{"compound": "solution-phase oxidation of the Ge-Ge linkage of Ge(GeH3)2(OH)-GeH3 (a molecular cluster representing germanium) by CH3C(O)OOH together with HF in water", "system": "3 further explicit waters, etchant at 1 mol/L, its parts already together, multistep oxidation", "method": "ωB97M-V/SMD//B3LYP-D4", "remark": "this method missed its lab check; probably too high, as this functional overestimates saddles with a long O-O bond; ωB97M-V's barriers for Ge and SiGe are far above those from measured etch rates", "Gibbs free energy barrier at 25 °C (largest rise from the reactants or any preceding minimum) [kJ/mol]": 100.9, "log10 of the per-bond transition state theory rate in s⁻¹ at 25 °C with 1 M preformed etchant complex": -4.9}
{"compound": "the aqueous cleavage of the Si-N bond of Si(NH2)(OH)2-NH2 (a cluster model of silicon nitride) by F⁻ with NH4⁺", "system": "3 further explicit waters, etchant at 1 mol/L, its parts already together, an alternative to the lowest path found, associative path", "method": "DLPNO-CCSD(T)/CBS//B3LYP-D4 plus ωB97M-V/SMD solvation", "remark": "this method missed its lab check; ωB97M-V's Si-N barriers are far below those from measured etch rates", "Gibbs free energy barrier at 25 °C (largest rise from the reactants or any preceding minimum) [kJ/mol]": 56.2}
{"compound": "rupture of the silicon–carbon bond of the low-k organosilicate model compound Si(OH)3-CH3 by HF in an aqueous medium", "system": "4 further explicit waters, etchant at 1 mol/L, an alternative to the lowest path found, associative path", "method": "PBE0-D3(BJ)/SMD//B3LYP-D4", "remark": "this method missed its lab check", "Gibbs free energy barrier at 25 °C (largest rise from the reactants or any preceding minimum) [kJ/mol]": 165.5}
{"compound": "Si–O bond cleavage in Si(OH)3-OSi(OSiH3)3 (a cluster model of SiO2) by OH⁻ in aqueous solution", "system": "3 further explicit waters, etchant at 1 mol/L, associative path", "method": "PBE0-D3(BJ)/SMD//B3LYP-D4", "remark": "this method missed its lab check", "Gibbs free energy barrier at 25 °C (largest rise from the reactants or any preceding minimum) [kJ/mol]": 59.8, "log10(k_Eyring/s⁻¹) per bond at 25 °C with 1 mol/L etchant": 2.3}